Calculated properties

Y2TiPt3Al4 in P-4m2 was studied in DFT-HSE06, where its electronic DOS in a window of about ±0.4 eV centered on the Fermi energy equals 0.547 states/eV per atom.
Within BEEF-vdW, PdRh2PtAg2 in C2/m is found to have an enthalpy of formation of 0.11 eV per atom.
Within AM05, a neutral gold-site vacancy (VAu) in Ta3Au in P4/mmm, tetragonal (simulation box of 32 atoms) is found to have an electronic DOS in a window of about ±0.4 eV centered on the Fermi energy of 0.894 states/eV per atom.
Within HISS, the (110) Fe2PtPdNi2 surface in P4/mmm, tetragonal (film thickness 3.7 Å) (remark: doubtful) is found to have an electron work function of 4.73 eV.
the (100) BaEr2NiO5 surface in Immm, orthorhombic (film thickness 5.5 Å) was studied in DFT-PBEsol (remark: doubtful), where its magnetic moment equals 0.52 μB/atom.
Within PBEsol+SOC, the (100) surface of Fe2Pd8Al in C2/m (6.6 Å film) is found to have an electron work function of 4.56 eV.
A cadmium substitutional on indium (CdIn) in Ti4InN in P2_1/m, monoclinic (substitution level 1/4) was studied in DFT-r2SCAN, where its electronic DOS in a window of about ±0.4 eV centered on the Fermi energy equals 0.824 states/eV per atom.
A neutral iridium-on-manganese antisite defect (IrMn) in TiMnIrSn in F-43m, cubic (simulation box of 32 atoms) was studied in LAK (remark: doubtful), where its net spin magnetisation per cell equals 21.91 Bohr magnetons.
A neutral Ga vacancy in Zr10Ga3Bi3 in P-62m (32-atom cell, from the pure elements) was studied in DFT-PBEsol, where its defect formation energy equals 3.77 eV.
Within DFT-PBEsol, a neutral interstitial hydrogen atom (H_i) in Zn3GaO4 in I-42m, tetragonal (simulation box of 32 atoms) is found to have an electronic DOS in a window of about ±0.4 eV centered on the Fermi energy of 0.094 states/eV per atom.
Rb2RuCl4Br2 in I4/mmm, tetragonal was studied in PBEsol+SOC, where its electronic DOS in a window of about ±0.4 eV centered on the Fermi energy equals 0.444 states/eV per atom, its largest local spin magnetic moment μ_spin equals 1.364 Bohr magnetons and its maximum absolute m_orb over all atomic sites equals 0.205 Bohr magnetons.
The (100) surface of Ni4Au3 in I4/mmm (4.1 Å film) was studied in DFT-PBEsol, where its magnetic moment equals 0.43 μB/atom.
MgCd3STe3 in P3m1 was studied in DFT (LDA), where its average electron effective mass equals 0.08 mₑ.
Within PBEsol+DMFT, an iridium substitutional on cobalt (IrCo) (next to 4 Sc and 4 Zr) in Sc2ZrCo3 in P-3m1, trigonal (substitution level 1/18) is found to have a largest persistent d-electron local moment in the paramagnet of 0.363 Bohr magnetons and a max. d-shell μ_inst of 1.452 Bohr magnetons.
Within DFT-HSE06, As substituting for Te in Cd2HgSe2Te in Imm2 (1 in 5) (remark: doubtful: it includes the strain energy of another functional's geometry) is found to have a substitution energy of 1.69 eV.
Within PET-OMAD-S (machine-learned potential), ordered Hf0.5Zr0.5SSe in Cm, monoclinic (remark: doubtful: it includes the strain energy of another functional's geometry) is found to have an enthalpy of formation of -1.46 eV per atom.